First-principles data

| Crystal | Symmetry | Case | expt. | Theory | Remark | Result |
|---|---|---|---|---|---|---|
| TaRuCoCu | F-43m | - | - | DFT-r2SCAN | - | volume 13.3 Å³/atom |
| LiSi₂P₃ | Imm2 | +0.75% shear deformation between [001] and [100] | - | DFT-PBEsol | - | lowest optical phonon at the zone centre (negative if imaginary) 69.07 cm⁻¹ |
| Cu₂MnTiS₂Se₂ | Fmm2 | - | - | r2SCANh | not the ground state | largest spin moment on one atom 4.415 μB |
| CaZnCl₄ | I4₁/a | - | - | DFT-HSE06 | - | volume 23.8 Å³/atom |
| Sc₃ZrAs₂ | P-4m2 | using the Sc₃ZrSb₂ cell parameters | - | DFT-PBEsol | - | resistivity from phonons at 300 K (in the basal plane) 53.90 μΩ cm; resistivity from phonons at 300 K (along c) 174.4 μΩ cm; electron-phonon coupling constant λ 0.395; electrons' mean free path at 300 K 2.956 nm |
| TiTa2Nb3 | P4/mmm | +1.5% uniaxial strain along [110] | - | DFT-HSE06 | - | volume 17.8 Å³/atom |
| AuCuHgGeS₄ | I-4 | using the AuCuHgSiS₄ cell parameters | - | HISS+SOC | - | computed smallest direct gap 1.293 eV |
| Cu₂Ge₄SbAs₅ | Cm | - | - | DFT-r2SCAN | - | density of states within about 0.4 eV of the Fermi level 0.156 states/eV per atom; highest zone-centre vibration of the computed cell 266.4 cm⁻¹; energy of mixing from CuGe2As3 and CuGe2Sb3 in the Imm2 structure 20.46 meV/atom |
| KCdYF₆ | P312 | - | - | DFT-HSE06 | - | elastic constant C33 20.20 GPa; elastic constant C44 11.07 GPa; Poisson's ratio (Hill average) 0.302; longitudinal speed of sound in a polycrystal 3.461 km/s; transverse speed of sound in a polycrystal 1.844 km/s; elastic Debye temperature 229.9 K |
| In₄AlSb₅ | I-4 | - | - | DFT-r2SCAN | - | volume 33.9 Å³/atom |
| ScLiO₂ | P6₃/mmc | - | - | r2SCAN+D3(BJ)-ATM | - | volume 12.4 Å³/atom |
| Ti₂N₂S | I4/mmm | using the Hf₂N₂S cell parameters | - | DFT-HSE06 | without LO-TO splitting | highest zone-center phonon 505 cm-1 |
| Na₂HgSiTe₄ | I-42m | - | - | DFT (LDA) | doubtful: the gap is so narrow that the bands may be inverted | electron effective mass 0.12 m_e |
| BaTiO₃ | R-3 | - | BaTiO3 (P4mm): density = 5800 kg/m³ (literature input to plate model) | DFT-r2SCAN | - | density 5.383 g/cm³; mean distance to the nearest neighbour 2.048 Å; lattice constant a 5.434 Å; lattice constant c 16.87 Å; mean distance from the Ti site to its 6 nearest neighbours 1.988 Å |
| RbBa₂TaO₅ | Immm | biaxially strained by +0.8% in the (010) plane | - | GW (G₀W₀@HSE06) | - | computed smallest direct gap 5.044 eV |
| InAl₅As₃Bi₃ | P3m1 | using the InAl₅As₃Sb₃ cell parameters | - | HISS | - | computed smallest direct gap 0.788 eV |
| Mg₄SSe₃ | Pm-3m | uniaxial [001] strain of -1.5%, laterally clamped | - | DFT-r2SCAN | - | energy relative to the unstrained cell 1.987 meV/atom; uniaxial stress, positive in tension -2.159 GPa |
| HfSeTe | P3m1 | +2.4% uniaxial strain along [11-20] | - | optB88-vdW | - | density of states within about 0.2 eV of the Fermi level 0.187 states/eV per atom |
| PtAu₂Zn₃ | P4/mmm | - | - | DFT-r2SCAN | - | density of states within about 0.2 eV of the Fermi level 0.279 states/eV per atom |
| CsBiS2 | R3m | - | CsBiS2 (β, CsSbS2 type, P21/c): band gap = 1.43 eV | DFT-HSE06 | - | computed smallest direct gap 2.289 eV; hole mass (harmonic mean over directions) 1.520 m_e |
| CaH₂ | P4₂/mnm | - | - | DFT-PBEsol | - | lowest optical phonon at the zone centre (negative if imaginary) 64.97 cm⁻¹ |
| TiIrRhIn | I-4m2 | +0.5% biaxial strain in the (001) plane | - | DFT-r2SCAN | - | lattice constant a 4.241 Å; lattice constant c 6.965 Å; density 12.14 g/cm³; mean distance to the nearest neighbour 2.744 Å; shortest distance from Ti to its first shell of neighbours 2.744 Å; longest distance from Ti to its first shell of neighbours 2.999 Å |
| RuSi₂ | I4/mcm | - | - | DFT-HSE06 | without LO-TO splitting | highest zone-center phonon 443 cm-1 |
| In3GaSe2S2 | R3m | +3% uniaxial strain along [11-20], other dimensions held | - | rVV10 | without LO-TO splitting | highest zone-center phonon 260 cm-1 |